DFT results

Compound; Space group; Case; Method; Phonon-limited resistivity at 300 K [μΩ cm]; experimental value
Pt3Ag; P-6m2; -; r²SCAN; 11; -
CuRh; P4mm, No. 99; on the lattice of PtCu; r²SCAN; 23; -
CuNi2Zr; I-4m2, No. 119; -; r²SCAN; 9; -
ZrTiCN; R3m, No. 160; on the lattice of HfZrCN; r²SCAN; 30; -
CdPt2Sc; I-4m2, No. 119; -; GGA-PBEsol; 9; -
Mo5Nb3; Fmmm, No. 69; -; r²SCAN; 5; -
InCu6Cd; P-6m2, No. 187; -; r²SCAN; 6; -
ZrScN2; R-3m, No. 166; -; GGA-PBEsol; 11; -
AlB2-type VB2; P6/mmm; -; GGA-PBEsol; 7; resistivity 16 μΩ cm (AlB2 type, 293 K)
Ti2O; Pnnm; -; GGA-PBEsol; 29; -
AlAgAu5; P4/mmm, No. 123; -; r²SCAN; 8; -
In3Sc; I4/mmm, No. 139; -; r²SCAN; 15; -
Ge3C; R3m, No. 160; -; GGA-PBEsol; 57; -
Pd (palladium); -; +1.2% uniaxial strain along [110]; GGA-PBEsol; 8; unstrained Pd (fcc, Fm-3m): resistivity 10.8 μΩ cm (273 K)
Ta2Mo; P-3m1; -; r²SCAN; 15; -
AlNi2; I4/mmm, No. 139; on the lattice of Pt2Al; GGA-PBEsol; 16; -